Calculated properties

## Zr₃Al₈C₈S₂ in No. 164, (0001) surface plane
r2SCAN results
electron work function: 5.84 eV

## Co3Ni4Ga5 in P3m1
r2SCAN results
ΔE_f: -0.23 eV per atom

## LiY₂AgTe₄ in No. 81
r2SCAN+rVV10 results
average volume per atom: 29.6 Å3/atom

## BaAl₂Se₄ in No. 66
r2SCAN+rVV10 results
STH binding energy: 0.02 eV
ε_STH − ε_VBM: 0.46 eV